Compound, Symmetry, System, Functional, Remark, Result
an extra Ru atom in fluorosilicate glass (SiOF) with 7% F, -, mean over cells' lowest sites, DFT-r2SCAN, not checked against measurements; the glass is a bond-switching model; inside a band, transition level ε(3+/2+) measured from the VBM -1.23 eV
diamond cubic Si, Fd-3m, "N on Si's site next to Sn on Si's site, in its lowest form at each charge", DFT-HSE06, -, "transition level ε(0/1−) measured from the VBM 0.95 eV; pressure coefficient of the (0/-1) transition level relative to the valence band maximum -9 meV/GPa; shift per unit pressure of the (0/-1) trap depth measured from the conduction band edge, E_C − E_T -9 meV/GPa"
anatase (TiO₂), -, silver interstitial (Agᵢ), DD-RSH-CAM, a lower state may be missing; less sure for a partly filled d or f shell; this method missed its lab check, transition level ε(3+/2+) measured from the VBM 2.02 eV; transition level ε(3+/2+) measured down from the CBM 2.64 eV; transition level ε(2+/1+) measured from the VBM 2.51 eV; transition level ε(2+/1+) measured down from the CBM 2.15 eV
GaN, -, "gold at the gallium position (Au_Ga), N↑ − N↓ equivalent to 2 μB at q = 0 and 1 μB at q = -1", HISS, this method missed its lab check, transition level ε(0/1−) measured from the VBM 1.80 eV; transition level ε(0/1−) measured down from the CBM 2.26 eV
Na on W's site in free-standing monolayer 2H-WSe2, -, -, rev-vdW-DF2, such values missed their lab check, transition level ε(1−/2−) measured from the VBM 1.73 eV; transition level ε(1−/2−) measured down from the CBM -0.13 eV; ε(-1/-2) vs. vacuum -3.58 eV
Bi substitutional at the In site of freestanding single-layer InSe, -, -, rev-vdW-DF2, such values missed their lab check, transition level ε(2+/1+) measured from the VBM -0.36 eV; transition level ε(2+/1+) measured down from the CBM 1.82 eV; ε(+2/+1) vs. vacuum -6.52 eV; transition level ε(1+/0) measured from the VBM 0.16 eV; transition level ε(1+/0) measured down from the CBM 1.30 eV; ε(+1/0) vs. vacuum -5.99 eV
AlN, -, palladium interstitial (Pdᵢ), DFT-HSE06, a lower state may be missing; less sure for a partly filled d or f shell; the host's gap may be too narrow; this method missed its lab check, transition level ε(2+/1+) measured from the VBM 1.32 eV; transition level ε(2+/1+) measured down from the CBM 4.28 eV; transition level ε(1+/0) measured from the VBM 1.79 eV; transition level ε(1+/0) measured down from the CBM 3.81 eV
one excess La atom in hydrogenated a-SiCN at 39 at.% H, -, mean over the most stable site of each cell, DFT-r2SCAN, not checked against measurements; the glass is a bond-switching model, transition level ε(3+/1+) measured from the VBM 0.47 eV; transition level ε(1+/0) measured from the VBM 2.65 eV
orthorhombic Ta₃N₅, -, "chlorine at the nitrogen position (Cl_N), Wyckoff position 8f, coordinated by 3 Ta at 2.01 Å on average", DD-RSH-CAM + a hydrogenic model with r2SCAN's band mass, -, transition level ε(2+/1+) measured from the VBM 2.29 eV; transition level ε(2+/1+) measured down from the CBM 0.01 eV; transition level ε(1+/0) measured from the VBM 2.30 eV; transition level ε(1+/0) measured down from the CBM 0.00 eV
MgO, Fm-3m, "vacancy of Mg next to a vacancy of O, in its lowest form at each charge", DFT-HSE06, not checked against measurements, "transition level ε(0/1−) measured from the VBM 3.80 eV; pressure coefficient of the (0/-1) transition level relative to the valence band maximum -4 meV/GPa; shift per unit pressure of the (0/-1) trap depth measured from the conduction band edge, E_C − E_T 68 meV/GPa"
N on O's site in amorphous In2O3, -, "at an O site originally bonded to In at 2.12 Å, In at 2.15 Å, In at 2.17 Å, In at 2.47 Å", DFT-HSE06, "a learned potential made the glass; not checked against measurements, and a related check on crystals missed; one site in one model; includes a lasting rearrangement of the glass", transition level ε(1+/1−) measured from the VBM 1.91 eV
ZnSe, -, hydrogen at the selenium position (H_Se), DD-RSH-CAM, this method missed its lab check, transition level ε(1+/1−) measured from the VBM 2.36 eV; transition level ε(1+/1−) measured down from the CBM 0.72 eV
monoclinic HfO₂, -, "arsenic at the oxygen position (As_O), 4e Wyckoff site with mixed coordination by hafnium (3) and oxygen (1), ⟨d⟩ = 2.19 Å over all neighbours", G0W0 from r2SCAN + r2SCAN relaxation energies, a charge may not be stable; the host's gap may be too narrow; not converged with the cell's size; not checked against measurements, transition level ε(3+/2+) measured from the VBM 2.73 eV; transition level ε(2+/1+) measured from the VBM 2.81 eV
rhombohedral YOF, -, arsenic interstitial (Asᵢ), G0W0 from r2SCAN + r2SCAN relaxation energies, a lower state may be missing; the guest may have taken a host atom's site; an unsure finite-size correction; the host's gap may be too narrow; not converged with the cell's size; not checked against measurements, transition level ε(5+/3+) measured from the VBM 1.56 eV; transition level ε(3+/1+) measured from the VBM 3.88 eV
alpha-quartz SiO₂, -, "zinc at the silicon position (Zn_Si), total magnetic moment 1 μB for q = +1 and 0 μB for q = 0, metastable configuration at q = +1", HISS, it has rearranged away from the named sites; the same atoms are lower as another defect; this method missed its lab check, transition level ε(1+/0) measured from the VBM 1.43 eV; transition level ε(1+/0) measured down from the CBM 7.55 eV
C substitutional at the O site of freestanding single-layer BiOCl, -, -, DFT-HSE06, one charge is never the lowest in HSE06 (negative U); such values missed their lab check, transition level ε(2+/1+) measured from the VBM 2.59 eV; transition level ε(2+/1+) measured down from the CBM 1.18 eV; ε(+2/+1) vs. vacuum -5.59 eV; transition level ε(1+/0) measured from the VBM 2.21 eV; transition level ε(1+/0) measured down from the CBM 1.56 eV; ε(+1/0) vs. vacuum -5.97 eV
In₃AlAs₄, #215, "zinc at the indium position (Zn_In), atomically ordered alloy", r2SCAN+rVV10 with HSE06 band edges + a hydrogenic model with r2SCAN's band mass, "spin-orbit coupling matters here, and is left out; this method missed its lab check", transition level ε(0/1−) measured from the VBM 0.04 eV; transition level ε(0/1−) measured down from the CBM 0.99 eV
"N_Se point defect in 1L Janus WSSe (2H), free-standing", -, -, r2SCAN+rVV10 with spin–orbit coupling, such values missed their lab check, transition level ε(1+/0) measured from the VBM -0.36 eV; transition level ε(1+/0) measured down from the CBM 1.94 eV; ε(+1/0) vs. vacuum -5.79 eV; transition level ε(0/1−) measured from the VBM 0.58 eV; transition level ε(0/1−) measured down from the CBM 1.00 eV; ε(0/-1) vs. vacuum -4.85 eV
3R-MoS₂, -, "chlorine at the sulfur position (Cl_S), Wyckoff 3a site, 3-fold coordinated by Mo, mean neighbour distance 2.40 Å", DFT-HSE06, this method missed its lab check, transition level ε(1+/0) measured from the VBM 0.85 eV; transition level ε(1+/0) measured down from the CBM 0.49 eV
β-Ga₂O₃, -, "tungsten at the gallium position (W_Ga), most favourable atomic arrangement for each defect charge", DFT-HSE06, not checked against measurements, "transition level ε(2+/1+) measured from the VBM 2.99 eV; pressure coefficient of the (+2/+1) transition level relative to the valence band maximum 3 meV/GPa; shift per unit pressure of the (+2/+1) trap depth measured from the conduction band edge, E_C − E_T 43 meV/GPa"
HfZrO₄, #7, "vacancy on the oxygen sublattice (V_O), 2Hf+2Zr-coordinated O site (mean 2.19 Å), net spin polarization 1 μB in the +1 charge state and 0 μB in the 0 charge state, +1 state taken in its metastable configuration", DFT-HSE06, -, transition level ε(1+/0) measured from the VBM 3.83 eV; transition level ε(1+/0) measured down from the CBM 1.79 eV
N_O defect in amorphous InGaZnO₄, -, "oxygen position formerly bound to gallium (1.84 Å), zinc (1.96 Å) and indium (2.19 Å)", DFT-HSE06, "a learned potential made the glass; not checked against measurements, and a related check on crystals missed; one site in one model; includes a lasting rearrangement of the glass", transition level ε(1+/1−) measured from the VBM 1.76 eV
substitutional P on the S site in a freestanding pentagonal PdS₂ monolayer, -, -, rev-vdW-DF2, such values missed their lab check, transition level ε(1+/0) measured from the VBM -0.18 eV; transition level ε(1+/0) measured down from the CBM 1.48 eV; ε(+1/0) vs. vacuum -5.96 eV; transition level ε(0/1−) measured from the VBM 1.05 eV; transition level ε(0/1−) measured down from the CBM 0.25 eV; ε(0/-1) vs. vacuum -4.73 eV
Cu on Te's site in free-standing monolayer 2H-MoTe2, -, -, dielectric-dependent range-separated hybrid r2SCAN, such values missed their lab check, transition level ε(1+/0) measured from the VBM 0.55 eV; transition level ε(1+/0) measured down from the CBM 1.35 eV; ε(+1/0) vs. vacuum -4.84 eV; transition level ε(0/1−) measured from the VBM 1.20 eV; transition level ε(0/1−) measured down from the CBM 0.71 eV; ε(0/-1) vs. vacuum -4.20 eV
Te monovacancy in a free-standing GaTe monolayer, -, -, DFT-HSE06, such values missed their lab check, transition level ε(0/1−) measured from the VBM 1.73 eV; transition level ε(0/1−) measured down from the CBM 0.45 eV; ε(0/-1) vs. vacuum -4.00 eV
B-Ta₂O₅, #15, platinum interstitial (Ptᵢ), DFT-HSE06, "not converged with the cell's size; a lower state may be missing; spin-orbit coupling matters here, and is left out; less sure for a partly filled d or f shell; a charge may not be stable; an unsure finite-size correction; the carriers may be the host's own; the host's gap is unsure; this method missed its lab check", transition level ε(6+/5+) measured from the VBM 0.16 eV; transition level ε(6+/5+) measured down from the CBM 4.60 eV
extra Ga atom in FSG dielectric (SiOF) (7% F), -, mean over the most stable site of each cell, DFT-r2SCAN, not checked against measurements; the glass is a bond-switching model, transition level ε(1+/0) measured from the VBM 4.90 eV
alpha-quartz GeO2, P3121, "F on O's site next to interstitial H, in its lowest form at each charge", DFT-HSE06, the pair may not be bound; not checked against measurements, transition level ε(2+/0) measured from the VBM 3.41 eV
α-Al₂O₃, #167, "phosphorus at the aluminum position (P_Al), N↑ − N↓ equivalent to 1 μB at q = +1 and 0 μB at q = 0", DFT-HSE06, one charge is never the lowest (negative U), transition level ε(1+/0) measured from the VBM 4.38 eV; transition level ε(1+/0) measured down from the CBM 3.73 eV
α-AlF₃, #167, chlorine interstitial (Clᵢ), G0W0 from r2SCAN + r2SCAN relaxation energies, a lower state may be missing; the host's gap may be too narrow; not converged with the cell's size; not checked against measurements, transition level ε(1+/0) measured from the VBM 4.90 eV
Ir atom dissolved interstitially in amorphous HfSiO₄, -, mean over the most stable site of each cell, HSE06 on r2SCAN geometries, not checked against measurements; a learned potential made the glass, transition level ε(3+/2+) measured from the VBM 2.01 eV; transition level ε(2+/1+) measured from the VBM 2.52 eV; transition level ε(1+/0) measured from the VBM 3.47 eV; transition level ε(0/1−) measured from the VBM 3.52 eV
monoclinic ZrO₂, #14, calcium at the zirconium position (Ca_Zr), DD-RSH-CAM, -, transition level ε(0/2−) measured from the VBM 1.96 eV; transition level ε(0/2−) measured down from the CBM 4.33 eV